Computed values

DFT (PBEsol) run on Zn₄As₂Se in Cmcm, #63, Sb-for-Zn substitution (4-fold site), 1 out of 16 (remark: doubtful: the moment doesn't fit the electron count, so bands are partly filled on this k-mesh) finished: total spin magnetic moment of the cell = 0.582 Bohr magnetons, max. atomic spin moment ms = 0.145 Bohr magnetons
r2SCAN+rVV10 run on Mn₂CoAl in F4̄3m, #216, Ge-for-Co substitution, 1 out of 8 (remark: doubtful: the run may have ended in a false, metastable or unconverged electronic or spin state) finished: total spin magnetic moment of the cell = 68.95 Bohr magnetons, max. atomic spin moment ms = 3.868 Bohr magnetons
DFT (PBEsol) run on Ti₄Co₇Ge₆ in Im3̄m, #229, As-for-Co substitution (6-fold site), 1 out of 14 (remark: doubtful) finished: total spin magnetic moment of the cell = 0.034 Bohr magnetons
r2SCAN meta-GGA run on Na4NpO5 in I4/m, F substituting for O (6-fold site), 1 in 15 finished: total spin magnetic moment of the cell = 4 Bohr magnetons, max. atomic spin moment ms = 1.633 Bohr magnetons